{"compound": "CuPd₃", "space_group": "Pmm2, No. 25", "method": "LDA", "DOS within ~0.2 eV of EF [states/eV per atom]": 1.442, "average Fermi velocity [10⁵ m/s]": 2.373}
{"compound": "AlTiSr₂O₆", "space_group": "Fm3̄m, No. 225", "system": "lattice fixed to that of Sr₂ZrAlO₆", "method": "PBEsol", "DOS within ~0.2 eV of EF [states/eV per atom]": 0.461}